Calculated properties

Ir(111), with a quarter layer of O in fcc hollows (2×2), surface Ir atom (bonded to H and 9 Ir; 1.2 Å below the adsorbate-free surface's top heavy atom) beside reacted AlH3(NMe3) (split into C3H11AlN (on Ir and O) and H (on Ir)), coverage 0.98 per nm²; r²SCAN on r²SCAN+rVV10 geometries (remark: other products may be lower); initial-state Bader charge of Ir (no core hole): -0.01 e; net Bader charge of the core-ionized iridium atom, core-hole charge included: -0.20 e